* HgCd3Zn4Te8 (space group R3m), +1.2% shear strain between [0001] and [1-100]: PBEsol electron effective mass m* 0.05 m_0
* BaScRhO6 (space group P-31c), -3% biaxial strain in the (0001) plane: r2SCAN (remark: doubtful: the average over energy may be far from the value at the Fermi level itself, and can even change the other way) DOS within ~0.4 eV of EF 0.571 states/eV per atom, spin polarization P close to the Fermi level 32.20 %
* Hg5 S2 Te4 Zn1 (space group P3m1), +2% axial strain in the [11̄00] direction: SOGGA strain energy per atom 1.381 meV per atom, uniaxial stress (tension positive) 0.819 GPa
* B2 Co1 Mo2 (space group Immm): PET-OMat-S (machine-learned potential) E_f -0.5 eV atom⁻¹
* Cd2 Se2 Te1 Zn1 (space group I4̄m2): GW (G0W0 from r2SCAN) calculated E_gap 1.7 eV
* In1 P1 Te1 Zn1 (space group R3m): N12 (remark: without LO-TO splitting) highest Γ-point phonon frequency 321 1/cm
* Fr1 K2 Nb1 O4 (space group I4̄2m): PET-MAD-S 1.6 (machine-learned potential) single-crystal elastic constant C44 5.28 GPa, Poisson's ratio (Voigt–Reuss–Hill average) 0.376, polycrystalline longitudinal elastic wave velocity vl 3.332 km/s, vt (polycrystal) 1.484 km/s, ΘD (elastic) 177.5 K
* Bi1 Ti2 (space group I4/mmm), under 4 GPa pressure: PBEsol atomic volume 19 A^3/atom